Calculated properties

crystal & symmetry & theory & result \\
\hline
CaNiSnN2 & R3m & r²SCAN & largest atom-resolved magnetic moment 1.12 μ_B; saturation magnetization 0.00 T; FM stabilisation energy against the most favourable competing order -75 meV per magnetic atom \\
Ta3Mn3C & P4/mmm, #123 & r²SCAN & largest atom-resolved magnetic moment 1.99 μ_B; saturation magnetization 0.40 T; magnitude of the spin polarization at the Fermi level 3 %; FM stabilisation energy against the most favourable competing order 84 meV per magnetic atom \\